Simulation summary

Sm2US5 (Pnma) was studied in r²SCAN (remark: may be too low, without LO-TO splitting), where its highest phonon frequency equals 336 cm-1.
YAuTe2 (No. 160) was studied in r2SCAN+rVV10, where its highest phonon frequency equals 192 cm-1, its highest longitudinal phonon frequency at gamma equals 179 cm-1, its mean phonon frequency equals 102 cm-1, its Debye temperature of the mean phonon frequency equals 195 K, its widest phonon gap equals 17 cm-1 and its zero point energy equals 18.9 meV/atom.
Within r²SCAN, Li2TaO3 (No. 70) is found to have a highest phonon frequency of 737 cm-1, a highest longitudinal phonon frequency at gamma of 737 cm-1, a mean phonon frequency of 359 cm-1, a Debye temperature of the mean phonon frequency of 688 K, a widest phonon gap of 0 cm-1 and a zero point energy of 66.7 meV/atom.
Within r²SCAN, Ba7Ir(BO3)6 (R-3) is found to have a highest phonon frequency of 1352 cm-1, a highest longitudinal phonon frequency at gamma of 1351 cm-1, a mean phonon frequency of 447 cm-1, a Debye temperature of the mean phonon frequency of 858 K, a widest phonon gap of 183 cm-1 and a zero point energy of 83.2 meV/atom.